TiSn$_4$Se$_{10}$, neutral Se vacancy (site 5 of 5) in a sheet, supercell of 30 atoms by PBEsol => WF 5.13 eV
hafnium(IV) telluride (HfTe$_2$) (space group R$\bar{3}$m, rhombohedral), two-dimensional crystal, 3-layer by MS2 (remark: doubtful) => WF 4.90 eV
MgAgP (space group F$\bar{4}$3m, cubic), (110) slab, film thickness 8.6 Å by PBEsol => WF 3.99 eV
Mg$_5$Y, (101) slab, ~13 Å thick ({301} of the parent tetragonal lattice), outermost Mg replaced by Cd by MGGAC => WF 3.78 eV
Zr$_2$S$_3$ (space group C2/m, monoclinic), (010) slab, film thickness 16.1 Å by r2SCAN => WF 4.10 eV
MgSc$_2$Ir (space group P4/mmm, tetragonal), (110) slab, film thickness 4.4 Å by HSE06 => WF 3.42 eV
RuCuZn2, (110) film, about 8 Å thick by HSE06 => WF 4.53 eV
Y$_2$NiIn, (110) slab, about 7 Å thick, orientation given in the ordered crystal's axes, with gallium in place of the outermost indium by HSE06 => WF 3.21 eV
Mg$_2$Pd$_4$AuBi (space group R$\bar{3}$m, rhombohedral), (11$\bar{2}$0) slab, film thickness 4.5 Å by HSE12s => WF 4.17 eV
InNiBi (space group F$\bar{4}$3m, cubic), (110) slab, film thickness 9.0 Å by PBEsol => WF 4.27 eV
cubic Rb$_3$Bi, (110) slab, film thickness 15.8 Å by AM05 (remark: doubtful) => WF 1.60 eV
Sc3Au2Ga4 (space group C2/m), (001) surface, 7.3 Å film by SG4 => WF 4.02 eV
La$_2$CoSi (space group R3m, rhombohedral), (11$\bar{2}$0) slab, film thickness 4.0 Å by HISS => WF 3.12 eV
SrLa$_4$Pt$_4$, (100) slab, about 10 Å thick, orientation given in the ordered crystal's axes, with scandium in place of the outermost lanthanum by PBEsol => WF 3.33 eV
MgZrSb (space group P4/nmm), (100) surface, 10.8 Å film by PBEsol => WF 3.95 eV
AuCu$_5$ (space group P$\bar{6}$2m, hexagonal), (10$\bar{1}$0) slab, film thickness 15.6 Å by PBEsol => WF 4.53 eV
Ti2WB2 (space group P4/mbm), (100) surface, 12.0 Å film by HSE06 => WF 3.86 eV
LaRhSb$_2$ (space group P4/nmm, tetragonal), (100) slab, film thickness 13.1 Å by PBEsol => WF 3.69 eV
ThSe, (110) film, about 10 Å thick by PBEsol => WF 2.67 eV
HfTaB$_4$ (space group P6/mmm, hexagonal), (11$\bar{2}$0) slab, film thickness 7.8 Å by rMS-RPBEl => WF 4.67 eV
SrCeI$_4$ (space group C2/c, monoclinic), (100) slab, film thickness 8.3 Å by LDA => WF 4.01 eV
OsO2Cl2, I substituting for Cl in a sheet, 1 in 8 by HSE06 (remark: doubtful: this k-mesh is coarse for a metal) => WF 7.27 eV
PdCu$_4$ (space group C2/m, monoclinic), (010) slab, film thickness 5.5 Å by HSE06 (remark: doubtful: the k-mesh, or the interpolation on it, may be too coarse) => WF 4.41 eV
Mn3Ga4 (space group R-3m), (10-11) surface, 7.1 Å film by HSE06 => WF 3.97 eV